DFT-HSE06 predicts that a pair made of a tungsten substitutional on hafnium and a magnesium substitutional on hafnium (WHf–MgHf) in m-HfO₂ (charge -2, spin 1, about C1 symmetry, nucleus: O with 1 Hf at 1.99 Å, 1 W at 2.00 Å and 1 Mg at 2.03 Å, 2.0 Å from the atom with the most spin) has an a_iso(¹⁷O) of -0.55 MHz, an electron–nuclear dipolar coupling constant T for ¹⁷O (A∥ = A_iso + 2T) of -2.41 MHz, a ¹⁷O quadrupolar coupling constant C_Q of -2.42 MHz, a η_EFG of 0.52, an integrated spin magnetization in the atom's Voronoi volume of 0.050 electrons and a N_p↑ − N_p↓ in the atom's PAW sphere of 0.011 electrons.
r²SCAN on HSE06 geometries predicts that F on O's site next to N on O's site in α-Al2O3 (R-3c) (charge -1, spin 1/2, about C1 symmetry, nucleus: O with 4 Al at 1.86 to 1.90 Å, 1.87 Å from the atom with the most spin) (remark: this charge is never the stable one; in a test radical the isotropic part was over 25% off the all-electron value) has an a_iso(¹⁷O) of -106 MHz and an electron–nuclear dipolar coupling constant T for ¹⁷O (A∥ = A_iso + 2T) of -6.50 MHz.
PBEsol on HSE06 geometries predicts that a pair made of a nitrogen substitutional on oxygen and an aluminum substitutional on zirconium (NO–AlZr) in monoclinic ZrO₂ (charge +1, spin 1/2, on the O site with 3 Zr at a mean 2.09 Å, about C1 symmetry, nucleus: O with 1 N at 1.39 Å and 3 Zr at 2.16 to 2.37 Å, 1.39 Å from the atom with the most spin) (remark: this charge is never the stable one) has an a_iso(¹⁷O) of -5.07 MHz, an electron–nuclear dipolar coupling constant T for ¹⁷O (A∥ = A_iso + 2T) of -25.6 MHz, a ¹⁷O quadrupolar coupling constant C_Q of -9.90 MHz and an integrated spin magnetization in the atom's Voronoi volume of 0.147 electrons.
DD-PBE0 on HSE06 geometries gives a pair made of a magnesium substitutional on hafnium and a carbon substitutional on oxygen (MgHf–CO) in HfZrO₄ (Pc) (polar orthorhombic phase, Hf and Zr in alternate (001) planes, charge +1, spin 1/2, on the O site with 2 Hf and 1 Zr at a mean 2.11 Å, about C1 symmetry, nucleus: O with 1 Mg at 2.03 Å, 2 Zr at 2.15 to 2.17 Å and 1 Hf at 2.22 Å, 3.22 Å from the atom with the most spin) (remark: this charge is never the stable one) an a_iso(¹⁷O) of -8.22 MHz, an electron–nuclear dipolar coupling constant T for ¹⁷O (A∥ = A_iso + 2T) of -2.10 MHz, a ¹⁷O quadrupolar coupling constant C_Q of 1.36 MHz and an integrated spin magnetization in the atom's Voronoi volume of 0.019 electrons.